rhombohedral AlSiSe [No. 166] was studied in r2SCAN+rVV10, where its V/N equals 23 Å³ per atom.

rhombohedral K3Cu3As2 [No. 166] was studied in hybrid DFT (HSE06), where its calculated band gap Eg equals 2.0 eV.

Within r2SCAN+rVV10, orthorhombic Rb2PdP2 [No. 63] is found to have an enthalpy of formation of -0.6 eV atom⁻¹.

cubic LaCu3Ni4O12 [No. 204] was studied in DFT (r2SCAN), where its net spin moment equals 0.2 μB/atom.

monoclinic Cs2CrO3 [No. 15] was studied in r2SCAN+U, where its enthalpy of formation equals -2.0 eV atom⁻¹.

tetragonal BaAu2As2 [No. 139] was studied in DFT (r2SCAN), where its V/N equals 23 Å³ per atom.

Within DFT (r2SCAN), orthorhombic KMo2O6 [No. 59] is found to have a V/N of 13 Å³ per atom.

Within evGW0 from r2SCAN, Ca(H2SO4)(SO4)·H2O [P-1] is found to have an Eg^dir (evGW₀) of 10.06 eV.